Calculations on Sr3SiSe (No. 156) with HSEsol yield a calculated band gap of 0.93 eV. With PBEsol, we obtain for RbNbWO6 (Imma) a heat of formation of -2.46 eV per atom.